Simulation summary

- ZrVBi (space group I4/mmm, No. 139), same cell size and shape as ZrVSb: r2SCAN+D3(BJ)-ATM near-Fermi-level density of states (DOS, window half-width ≈ 0.2 eV) 0.561 states/eV per atom
- In2SbSe (space group P4/mmm): LDA near-Fermi-level density of states (DOS, window half-width ≈ 0.2 eV) 0.320 states/eV per atom, average Fermi velocity 9.968 10⁵ m/s